Calculated properties

| crystal | case | method | remark | binding energy (positive if bound) relative to 2 free H atoms (Fermi level at the VBM of orthorhombic HfO2) [eV] |
|---|---|---|---|---|
| V_O + 2H defect close to the orthorhombic HfO$_2$(100)/amorphous SiO$_2$ interface | offset 0.7 Å from interface no. 1 toward the interior of the orthorhombic HfO$_2$ | r2SCAN | one site in one model; a lower state of another sort isn't counted; the passivant doesn't stay bonded at the defect; its depth differs with its charge; not checked against measurements | 8.76 |